Computed values

We ran r2SCAN+rVV10 shifted to the HSE06 gap on Ba(SH)I in P63mc and found that its photon energy at which the direct absorption coefficient reaches 1 μm⁻¹ is 5.03 eV, its calculated energy difference ΔE (absorption onset minus band gap) is 0.20 eV, its photon energy at which the direct absorption coefficient reaches 10 μm⁻¹ is 5.41 eV, its α_direct at λ = 589 nm is 0.00 per μm and its ideal solar cell efficiency for a 0.5 μm thick absorber with direct absorption only is 0.0 %.

We ran r2SCAN shifted to the HSE06 gap on EuSi6ON8 in Imm2 and found that its photon energy at which the direct absorption coefficient reaches 1 μm⁻¹ is 4.27 eV, its calculated energy difference ΔE (absorption onset minus band gap) is 0.59 eV, its photon energy at which the direct absorption coefficient reaches 10 μm⁻¹ is 4.97 eV, its α_direct at λ = 589 nm is 0.00 per μm and its ideal solar cell efficiency for a 0.5 μm thick absorber with direct absorption only is 0.0 %.